First-principles data

Formula	Space group	Case	experimental value	Theory	Remark	Result
TaYN2(10-10)	R-3m	4.6 Å film	-	PBEsol	-	vacuum work function 3.61 eV
Zn5Cu6Ge(001)	P2/m	19.1 Å film	-	r2SCAN	-	vacuum work function 4.76 eV
RbCl2F	Cm	(010) surface, 4.6 Å film	-	HISS	-	electron affinity χ 2.79 eV
KRbAg2O4	Amm2	-	-	MACE-MPA-0 (machine-learned potential)	-	bulk modulus B 31 GPa
Cd5Rh2	Pbam	neutral argon in an interstitial position, 28-atom cell, Rh-rich	-	PET-OMat-S (machine-learned potential)	-	formation energy 3.47 eV
ZnTi3N(10-10)	P63/mmc	4.9 Å film	-	r2SCAN	-	surface formation energy 2.12 J/m^2
Pd3Au4	Immm	-	-	r2SCAN	-	cell volume per atom 16.3 Å³/atom
Mg14AlSn	Amm2	neutral Ar interstitial, 32-atom cell	-	r2SCAN	-	maximum change in position of a host atom 1.472 Å
SnTaTi2	P42/mmc	neutral tantalum-on-tin antisite defect, 32-atom cell	-	r2SCAN	-	density of states within about 0.4 eV of the Fermi energy 1.186 states/eV per atom
GeSSe	P21/c	-	-	HSE06+D3(BJ)	-	calculated energy gap 2.37 eV
InCu4La	F-43m	neutral copper vacancy, 24-atom cell, from the pure elements	-	PBEsol	-	formation energy 0.98 eV
CdHg4Se4Te	I-4m2	-	-	PET-OMat-S (machine-learned potential)	-	G_Hill 14.34 GPa; Young's modulus (Voigt–Reuss–Hill average) 38.38 GPa; c11 64.53 GPa; c12 20.68 GPa; c13 34.10 GPa; c33 49.28 GPa
Ga3In2P3As2	R3m	-	-	LDA	-	calculated HOMO-LUMO gap 0.021 eV
TaAu	P4/mmm	(110) surface, 12.2 Å film	-	HSE12s	-	vacuum work function 4.35 eV
Sc7YN8	Fm-3m	neutral yttrium-on-scandium antisite defect (site 2 of 2), 32-atom cell, from the pure elements	-	r2SCAN	-	formation energy 1.31 eV
Zn2Au4Ce(100)	I4/mmm	6.9 Å film	-	mBEEF	doubtful: it includes the strain energy of another functional's geometry	surface formation energy 0.96 J/m^2
PtCuMo6	Pm-3	-	-	AM05	doubtful	density of states within about 0.4 eV of the Fermi energy 0.917 states/eV per atom
Au2CaGe2	I4/mmm	germanium-site arsenic, 1 in 10	-	r2SCAN	-	energy of substitution -0.10 eV
MgCdSSe	Pmc21	Bi substituting for S, 1 in 8	-	HSE06	-	calculated HOMO-LUMO gap 0.978 eV; cell spin magnetic moment 1 μ_B; largest local spin magnetic moment μ_spin 0.337 μ_B
Co2IrTi3(10-10)	P-3m1	3.7 Å film	-	r2SCAN	doubtful	density of states within about 0.2 eV of the Fermi energy 0.716 states/eV per atom; spin polarization near the Fermi level -20.91 %; largest local spin magnetic moment μ_spin 1.517 μ_B
PtPdTe3Se	P3m1	sheet, 1 layer	-	MS-B86bl	doubtful	density of states within about 0.2 eV of the Fermi energy 0.617 states/eV per atom
rutile-type ZrO2	P42/mnm	neutral hydrogen in an interstitial position, 24-atom cell	undoped ZrO2 (phase not stated): band gap 5.8 eV	r2SCAN	-	calculated width of the largest electronic gap close to EF 4.297 eV; calculated HOMO-LUMO gap 0.000 eV
Mn(0001)	P63/mmc	15.9 Å film	Mn (I-43m): work function 3.83 eV (recommended value)	r2SCAN	-	vacuum work function 5.15 eV
Al5CuRh4(110)	P4/mmm	8.4 Å film	-	HISS	-	vacuum work function 4.73 eV
Ga5AlSr4	Amm2	-	-	SG4	-	cell volume per atom 27.5 Å³/atom
Zn5MgS5Se	Pm	neutral sulfur vacancy (site 3 of 5), 24-atom cell, from the pure elements	-	r2SCAN	-	formation energy 4.25 eV
FrNa2AsS4	I-42m	(100) surface, 7.2 Å film	-	SCAN+rVV10	doubtful: it includes the strain energy of another functional's geometry	surface formation energy 0.31 J/m^2
Zn2Cd3MgO6	Pm	magnesium-site lanthanum, 1 in 4	-	SevenNet-0 (machine-learned potential)	-	energy of substitution -2.00 eV
Co3Ru2	-	film, in (100) orientation,, about 11 Å thick ({211} on the underlying cubic axes)	-	PBEsol	doubtful	lattice parameter a 2.553 Å; lattice parameter b 6.173 Å; mean nearest-neighbour distance 2.458 Å; vertical distance between the top and bottom atoms 9.965 Å
Cr2V3	I4/mmm	chromium-site copper, 1 in 10	-	HSE06	doubtful: it includes the strain energy of another functional's geometry	energy of substitution -0.92 eV
LiCsTeCl6(11-20)	P312	6.6 Å film	-	PBEsol	-	valence band maximum below the vacuum level 6.46 eV
VMo2O6(001)	P42/mnm	16.6 Å film	-	BEEF-vdW	doubtful: the cell's symmetry or starting geometry may have kept it from a lower structure	vacuum work function 4.80 eV